Simulation summary

At the optB88-vdW//rev-vdW-DF2 level, Rh(CH3C(O)CHC(CH2)O)(acac)2 adsorbed on Rh(100) (acac: acetylacetonate) (remark: the same calculation in rev-vdW-DF2 missed its lab check) shows a formation energy taking Rh(s), CH₄(g), H₂O(g) and H₂(g) as the reference states of 11.88 eV.
At the r2SCAN+rVV10 level, the band of the symmetric Si-H stretch of SiH2 bonded to two Si (one mode per cell) at the reacting site after the step Si2H6(g) → Si2H5* + H* (at the two atoms of one dimer (bare Si and bare Si)) on clean Si₀.₅Ge₀.₅(001)-(2×1) surface (2.5 nm² supercell) (remark: not checked against measurements; the product may have lower forms) shows an infrared intensity per cell for polarization perpendicular to the surface of 19 km/mol.